Simulation summary

crystal & space group & case & theory & result \\
\hline
AuCu5Sn6 & C2/m & - & SevenNet-l3i5 (machine-learned potential) & bulk elastic modulus 73 GPa \\
NbPtSe2Te2 & P2/m & - & optB88-vdW & density of states within about 0.2 eV of the Fermi energy 0.694 states/eV per atom \\
Ga4TeSe3 & P3m1 & +0.5% biaxial strain in the (0001) plane & PBE+D3(BJ) & calculated E_gap 0.35 eV \\
ilmenite-type zinc metastannate & - & - & DFT-PBE & V/N 12.1 Å3/atom \\